Calculated properties

At the LDA level, pyrite-type ruthenium disulfide (110) (slab thickness = 7.9 Å) (remark: doubtful: it includes the strain energy of another functional's geometry) shows a surface formation energy of 2.39 J m⁻². According to AK13, a Cd-for-Cu substitution in stannite copper cobalt germanium sulfide (1-in-8 replacement) (remark: not the ground state) has a net spin magnetization integrated over the cell of 11 Bohr magnetons and a largest atomic spin magnetic moment of 2.278 Bohr magnetons. According to r2SCAN50, Ba8AgAs5 in I-4 has a theoretical largest gap near EF of 3.708 eV and a theoretical highest occupied to lowest unoccupied eigenvalue gap of 3.708 eV. At the HSE06 level, a neutral Ge vacancy (site 8 of 10) in Ge10SiC in Cm (36-atom cell, from the pure elements) (remark: doubtful: it includes the strain energy of another functional's geometry) shows an E_form of 2.08 eV.